DFT results

When IrRh2Co9 (P-62m) is calculated with GGA-PBE, the E_form is 0.1 eV per atom. We ran SevenNet-0 (machine-learned potential) on CuInO2 (R3m) and found that its E_form is -0.9 eV per atom.